PBEsol predicts that Zn at the Σ13 (510)[001] symmetric tilt grain boundary in bcc Mo (1.32 solute atoms per nm²) (remark: the same calculation in r2SCAN missed its lab check) has an E_seg at the most stable site (reference: most stable site in bulk Mo, negative = bound) of -0.57 eV.
r2SCAN gives an O atom (bonded to 2 In and 1 Ga; 3.14 Å from the defect) at interstitial H (charge -1; as H on metal; nearest metals In at 1.8 Å, In at 2.1 Å, Zn at 3.0 Å, In at 3.1 Å and In at 3.4 Å) in amorphous multicomponent oxide with In, Ga and Zn cations in a mole ratio of 4:1:1 (remark: such values missed their lab check; a learned potential made the glass; usually not the lowest form at this charge) a C_Q(¹⁷O) of 3.54 MHz and a quadrupolar asymmetry of 0.56.
HSE06-D3(BJ)//r2SCAN+rVV10 with a CCSD(T) cluster correction predicts that the etch step H2O2(g) → H2O (near the surface, with no covalent bond to it) + O (on the site's own Si and its neighbour Si), with the surface's Si-Si (the named bond) parted (the first reaction of H2O2 near the Si-Si chain bond of (*Si)(*SiH)2Si(OH)) on slab of Si(110) whose top-layer atoms are each capped with one H (1.25 nm² cell) (remark: not checked against measurements) has an initial-state adsorption energy Ead (negative for binding) of -0.35 eV and an energy of the product state with respect to the non-interacting reactants of -5.28 eV.
HSE06 on r2SCAN geometries gives a Zn atom (bonded to 4 O; 3.95 Å from the defect) at an O vacancy (charge +2; the missing O was bonded to 1 In and 3 Zn; nearest metals Zn at 2.2 Å, Zn at 2.2 Å, In at 2.6 Å, Zn at 2.6 Å and Zn at 3.5 Å) in non-crystalline In-Zn oxide of metal composition In:Zn = 1:3 (remark: such values missed their lab check; a learned potential made the glass; the sign means little, as η is near 1) a C_Q (e²qQ/h) of ⁶⁷Zn of 29.3 MHz.
PBEsol on r2SCAN geometries gives the point defect Li(Si) in Pd2Si [P-62m] (the lowest of the inequivalent sites, rich limits set by the pure elements or spontaneous vacancies, ignoring other compounds) (remark: not checked against measurements) a Li impurity formation energy in the Pd-rich limit, referenced to bulk Li of -1.18 eV and a Li impurity formation energy in the Si-rich limit, referenced to bulk Li of 1.11 eV.
r2SCAN + one-dimensional multiphonon theory with HSE06 coupling gives a nearest-neighbor Mg(Ga)–V(Ga) pair in beta-Ga2O3 (on the Ga site with 4 O neighbours at a mean 1.84 Å and the Ga site with 6 O neighbours at a mean 2.00 Å, net spin 2 μB at charge -2 and 1 μB at charge -3, in a metastable form at charge -2) (remark: the pair isn't bound at some charges; an unsure charge correction; its two charges lie on unlike sites; from an extrapolated curve; other routes probably dominate; depends on where the coupling is taken; such values missed their lab check badly, and real capture can be far faster) a σn (direct multiphonon, 300 K, q = -2) of 2.1e-24 cm².
ωB97M-V/C-PCM//B3LYP-D4 predicts that acidic Zr–N hydrolysis of Zr(OH)3-NHZr(OH)3 (oxidized Zr nitride surface cluster) with H3O⁺(aq) (3 further explicit waters, etchant at 1 mol/L, hydrolysis) (remark: this method missed its lab check; includes the metal's uptake of water; the metal may hold too few waters; forms with a further bridge, which can be much lower, were left out) has a Gibbs free energy of the reactant complex relative to the separated reactants at 25 °C of -239.5 kJ mol⁻¹, a Gibbs free energy of activation for Zr–N bond cleavage at 25 °C relative to the separated reactants of -177.4 kJ mol⁻¹ and a product-complex free energy at 25 °C, referenced to the free reactants of -286.1 kJ mol⁻¹.
HSE06 predicts that W on Al's site in wurtzite AlN [P63mc] (charge +1, spin 1, about C3v symmetry, nucleus: W with 5 N at 1.97 to 2.72 Å, part of the defect and with the most spin) (remark: transition-metal guests' couplings missed their lab check; much of the isotropic part may be the PAW potential's error; the PAW potential made test molecules' isotropic parts too large; the orbital term is left out, and may be large; the isotropic part lacks core polarization; in a test radical the isotropic part was over 25% off the all-electron value) has a ¹⁸³W hyperfine tensor principal value of smallest magnitude of -110 MHz, a ¹⁸³W hyperfine tensor principal value of intermediate magnitude of -142 MHz and a tungsten-183 hyperfine interaction tensor eigenvalue of greatest magnitude of -142 MHz.
HSE06-D3(BJ)//r2SCAN+rVV10 gives the reaction S-H* + Si2Cl6 → S-Si(SiCl3)Cl2* + HCl (first ligand exchange; SiCl3 = trichlorosilyl) on Ge(100)-(2×1), with one SH and one H on each dimer, and every SH on the same side of the row (1.28 nm² cell) (remark: not checked against measurements) a pre-reaction adsorption energy, negative when bound of -0.57 eV, a reaction energy ΔE, separated reactants → separated products of -0.02 eV, a ΔE_rxn from the separated reactants to the separated products, at the most favourable site found of -0.20 eV, a reaction energy ΔE, separated reactants → adsorbed products (before desorption) of -0.08 eV and an E_des of the gaseous product of 0.06 eV.
r2SCAN gives an O atom (bonded to 4 In at 2.15 to 2.22 Å) in non-crystalline In-Ga oxide of metal composition In:Ga = 3:1 (defect-free, quenched sample 5) (remark: such values missed their lab check; a learned potential made the glass) a C_Q(¹⁷O) of -1.84 MHz and a quadrupolar asymmetry of 0.40.
PBEsol on r2SCAN geometries gives Ag on W's site in amorphous WN (mean over sites) (remark: not checked against measurements; a learned potential made the glass; only 2 sites gave a value; sites were chosen for an easy hop of the host's atom) an attractive interaction energy with a neighbouring W vacancy (negative if repulsive) of 0.19 eV.
r2SCAN predicts that an O atom (bonded to 1 Ga and 3 Zn; 2.85 Å from the defect) at an O vacancy (charge +2; the missing O was bonded to 1 In, 1 Ga and 1 Zn; nearest metals Ga at 1.9 Å, Zn at 2.0 Å, In at 2.6 Å, Ga at 3.3 Å and Ga at 3.3 Å) in amorphous multicomponent oxide with In, Ga and Zn cations in a mole ratio of 2:1:2 (remark: not checked against measurements; a learned potential made the glass; includes a lasting rearrangement of the glass; without the cell's charged background, about 0.2 eV higher per unit of positive charge; with the core hole its sign may differ) has an O 1s binding energy shift without final-state effects, relative to the O average in the defect-free film of 0.47 eV and a ΔEB(O 1s, initial state) with respect to the same site in the defect-free cell of -0.04 eV.
r2SCAN predicts that a vanadium-for-silicon substitution paired with the carbon self-interstitial in 4H-CSi (4H polytype, charge +3, on the Si site with 4 C at 1.88 to 1.89 Å, atom: V with 5 C at 1.85 to 2.10 Å and 3 Si at 2.45 to 2.55 Å, part of the defect) has a V Bader charge q (ground state) of 1.46 e.
RPBE//rev-vdW-DF2 predicts that the reaction H2* + O* → OH* + H* on Si-terminated Mo3Si(110) precovered with 14.8 O per nm² (1.35 nm² cell) (remark: the surface itself rearranges; the layer rearranges into a higher form than its reference, and a lower one may exist; the layer has a lower arrangement that the search missed) has an Ea of the reverse step, with the products adsorbed apart as the reference of 2.85 eV.
r2SCAN+rVV10 gives the reaction As-As + HCl → As-Cl + H-As of one molecule with one As-As bond in glassy As2Se3 (at one 2.55 Å bond picked for a low transition state, with the attacked As bonded to 2 Se and 1 As, and the leaving As to 1 Se and 2 As at angles of 85° and 101° to the bond, in the product) (remark: a learned potential made the glass) a net Bader charge of the arsenic atom under attack of 0.72 e, a net Bader charge on the departing As of 0.47 e, a QTAIM charge of the molecule's Cl atom of -0.48 e and a Bader effective charge of the H atom that undergoes transfer of -0.21 e.
r2SCAN+rVV10 gives a CuInP2S6-type monolayer of CuInP2Se6 (at +4% biaxial strain, in a form with no polar shift, on the polar form's lattice) (remark: not checked against measurements) a relative energy with respect to the polar structure of 234.68 meV per 10-atom cell.
r2SCAN gives Zn on Hf's site near the interface of amorphous HfO2 on amorphous InGaZn4O7 (1.9 Å into the amorphous HfO2 from interface 2, at a site bonded to 8 O) (remark: one site in one model; includes a wider rearrangement of the stack; involves a charge at which the stack's own anions bond to each other; not converged with the cell's size; the same calculation in HSE06 missed its lab check) a 0/-2 CTL referenced to the VBM of amorphous InGaZn4O7 of 0.94 eV.
HSE06 predicts that a nearest-neighbor Al(B)–B(N) pair in hexagonal BN (at the measured lattice, charge +1, spin 1/2, about Cs symmetry, nucleus: B with 2 N at 1.40 to 1.46 Å and 1 B at 1.60 Å, 1.6 Å from the atom with the most spin, mean of 2 alike) (remark: in a test radical the isotropic part was over 25% off the all-electron value) has a smallest-magnitude ¹¹B A-tensor principal component of -15.4 MHz, a principal ¹¹B hyperfine coupling constant with the second-largest absolute value of -21.6 MHz, a boron-11 HFC principal value (largest in magnitude) of -23.9 MHz and a core-polarization contribution to the ¹¹B isotropic hyperfine coupling constant of 0.49 MHz.
LDA on r2SCAN+rVV10 geometries predicts that a short-circuited VN(111)/Zn0.67Mg0.33O(0001)/VN(111) capacitor with a wurtzite film and V-terminated electrodes (8 cation planes thick, ordered alloy with zigzag chains of the rarer cation, rock-salt VN strained to fit the film, single domain) (remark: not checked against measurements; an electrode reconstructed; an interface reacted; carriers spilled into the film in r2SCAN+rVV10, so barriers and fields reflect a pinned band edge, not the interface) has an out-of-plane E-field in the film (negative if depolarizing) of 7.3 MV/cm.
LAK on r2SCAN geometries predicts that an In atom (bonded to 5 O; to 6 O without the defect; 2.50 Å from the defect) at an O vacancy holding one H (charge +1; as H on metal; the missing O was bonded to 2 In and 2 Zn; nearest metals Zn at 1.8 Å, In at 2.0 Å, In at 2.5 Å, Zn at 2.7 Å and In at 3.5 Å) in amorphous multicomponent oxide with In, Ga and Zn cations in a mole ratio of 2:1:3 (remark: such values missed their lab check, which had only other elements; a learned potential made the glass) has a ¹¹⁵In C_Q of -203 MHz.
r2SCAN+rVV10 predicts that the Rh(111)/wz-Al0.67Sc0.33N(0001)/Rh(111) heterostructure under short-circuit conditions (8 cation planes thick, ordered alloy with zigzag chains of the rarer cation, fcc Rh strained to fit the film, abrupt single-domain model, polarized from bottom to top, with one N moved from the film's outermost layer into the electrode at the top interface, one per 83 Å², neutral cell, planes counted from the interface that the polarization points away from) (remark: not checked against measurements) has a change in band position relative to the Fermi level in cation plane 1 on introducing the defect of -0.02 eV, a change in band position relative to the Fermi level in cation plane 2 on introducing the defect of -0.07 eV, a change in band position relative to the Fermi level in cation plane 3 on introducing the defect of -0.13 eV, a change in band position relative to the Fermi level in cation plane 4 on introducing the defect of -0.20 eV, a change in band position relative to the Fermi level in cation plane 5 on introducing the defect of -0.28 eV and a change in band position relative to the Fermi level in cation plane 6 on introducing the defect of -0.31 eV.
HSE06 predicts that a Si atom (bonded to 2 N at 1.64 to 1.66 Å and 1 Si at 2.26 Å; 1.7 Å from the defect's centre; 4.6 Å into the amorphous Si3N4 from the interface at the Ga face (0001) of GaN) at an N vacancy (charge +1; 5.1 Å into the amorphous Si3N4 from the interface at the Ga face (0001) of GaN) in a stack of Si3N4 on polar GaN surfaces (remark: one small model of the interface; includes a wider rearrangement of the stack; atoms move off their sites; a lower structure may be missing) has a net charge on Si from ground-state IAO population analysis of 1.04 e.
rev-vdW-DF2//r2SCAN+rVV10 gives the reaction SiH3Cl(g) → SiH2Cl* + H* (dissociative adsorption; SiH2Cl goes to the Ge atom and H to the Sn atom) at the two atoms of one dimer (bare Ge and bare Sn) on otherwise hydrogen-covered germanium (001)-(2×1) surface (2.56 nm² cell) (remark: r2SCAN+rVV10 missed its lab check on barriers) an activation barrier relative to the adsorbed state of 0.98 eV, a saddle-point energy relative to the separated reactants of 0.56 eV, a barrier for the reverse reaction of 1.55 eV and a max(Ej − Ei) over all states i and later states j of the reaction path of 0.98 eV.
PBEsol on r2SCAN geometries gives amorphous NbN with one added Na atom (relaxed from the largest voids, mean over sites) (remark: not checked against measurements; a learned potential made the glass; an estimate, as the glass settled further at some sites; the glass settled further at some sites) a solution energy with bulk sodium as the reference state of 1.02 eV.